{"compound": "Mg2SrS3", "space_group": "P-3m1", "method": "MS0", "directional harmonic mean hole mass ⟨1/m_h*⟩⁻¹ [mₑ]": 0.545}
{"compound": "MgCuZn₂O₄", "space_group": "Pmm2, No. 25", "method": "rVV10", "remark": "doubtful: the gap is so narrow that the bands may be inverted", "directional harmonic mean hole mass ⟨1/m_h*⟩⁻¹ [mₑ]": 2.697}
{"compound": "NaYSeTe", "space_group": "R3m, No. 160", "method": "mTASK", "directional harmonic mean hole mass ⟨1/m_h*⟩⁻¹ [mₑ]": 0.524}
{"compound": "PbB₂Se₂S₂", "space_group": "C2, No. 5", "method": "TASK", "directional harmonic mean hole mass ⟨1/m_h*⟩⁻¹ [mₑ]": 0.575}
{"compound": "Ga₂SiSe", "space_group": "I4̄2d, No. 122", "method": "TASK", "directional harmonic mean hole mass ⟨1/m_h*⟩⁻¹ [mₑ]": 0.243}
{"compound": "Ba₅Te₃SSe", "space_group": "Cm, No. 8", "method": "PBEsol", "directional harmonic mean hole mass ⟨1/m_h*⟩⁻¹ [mₑ]": 0.428, "G_H [GPa]": 19.93, "E_VRH [GPa]": 50.33, "ν_H": 0.263, "polycrystalline P-wave velocity [km s⁻¹]": 3.477}
{"compound": "SnSi₃O₈", "space_group": "P4̄, No. 81", "method": "r2SCAN-L", "remark": "doubtful", "directional harmonic mean hole mass ⟨1/m_h*⟩⁻¹ [mₑ]": 5.352}
{"compound": "MgTa2O6", "space_group": "C2/m", "method": "r2SCAN", "remark": "doubtful", "directional harmonic mean hole mass ⟨1/m_h*⟩⁻¹ [mₑ]": 2.824}
{"compound": "Ba₂AuAs", "space_group": "R3̄m, No. 166", "method": "BEEF-vdW", "remark": "doubtful", "directional harmonic mean hole mass ⟨1/m_h*⟩⁻¹ [mₑ]": 1.292}
{"compound": "Na₂Li₂TiO₄", "space_group": "C2/m, No. 12", "method": "TASK", "remark": "doubtful", "directional harmonic mean hole mass ⟨1/m_h*⟩⁻¹ [mₑ]": 1.457}
{"compound": "ScInNb₂O₈", "space_group": "P2, No. 3", "method": "r2SCAN", "remark": "doubtful", "directional harmonic mean hole mass ⟨1/m_h*⟩⁻¹ [mₑ]": 2.518}
{"compound": "In₃AlP₃Sb", "space_group": "R3m, No. 160", "method": "HISS", "directional harmonic mean hole mass ⟨1/m_h*⟩⁻¹ [mₑ]": 0.228}